First-principles data

fluorine-doped Zn<sub>2</sub>SnO<sub>4</sub> (P<sub>4122</sub>) with F substituting on 1.56% of O sites (7.7×10²⁰ cm⁻³), periodic array of neutral dopants, site beside 3 Zn and 1 Sn, at the undoped r2SCAN lattice, site symmetry 1 by DFT-r2SCAN (remark: not checked against measurements; another form is close in energy, and other methods may prefer it) → spin-orbit correction to the Fermi energy measured from the conduction band minimum of the undoped host with rigid bands at the same electron density 0.000 eV